TlTaF$_{6}$(110) in Fm$\bar{3}$m, No. 225, 10.0 Å film by DFT-r2SCAN -> surface energy per unit area 0.11 J/m²
W2Mo in Cmcm, (001) surface, 8.9 Å film by DFT-PBEsol -> surface energy per unit area 3.44 J/m²
SrAl2Te4 in I422, (100) surface, 16.4 Å film by PET-OMAD-S (machine-learned potential) -> surface energy per unit area 0.18 J/m²
Ca$_{2}$Sn$_{2}$AsP(110) in P4mm, No. 99, 8.9 Å film by WC (remark: doubtful: it includes the strain energy of another functional's geometry) -> surface energy per unit area 0.52 J/m²
Mn$_{2}$TiSe$_{4}$(010) in Cm, No. 8, 7.0 Å film by PET-OMat-S (machine-learned potential) -> surface energy per unit area 0.35 J/m²
SrTaIr(100) in P4/nmm, No. 129, 11.3 Å film by vdW-DF2 (remark: doubtful: it includes the strain energy of another functional's geometry) -> surface energy per unit area 1.29 J/m²
YScAsTe in R3m, (11-20) surface, 6.0 Å film by SevenNet-0 (machine-learned potential) -> surface energy per unit area 0.78 J/m²
LaZn$_{2}$GaGe(010) in Imm2, No. 44, 8.6 Å film by r2SCAN+SOC -> surface energy per unit area 0.94 J/m²